Calculated properties

Formula; Space group; Functional; Remark; Formation energy [eV/atom]
InGa5As6; Cm; DFT (LDA); doubtful: it includes the strain energy of another functional's geometry; -0.26
Al1 Ga2 In3 Se6; Cm; DFT (LDA); doubtful: it includes the strain energy of another functional's geometry; -0.49
Ti4TaSiGe6; P2; DFT-PBE; doubtful: it includes the strain energy of another functional's geometry; -0.34
Mg2 N3 P5 Si4 Zn2; P1; DFT-r2SCAN; doubtful: it includes the strain energy of another functional's geometry; -0.60